First-principles data

Task: estimate the PET-OMAD-S (machine-learned potential) result for RbKZn2Sb2 (P-3m1, no. 164) (remark: without LO-TO splitting).
Answer: highest zone-center phonon 204 cm⁻¹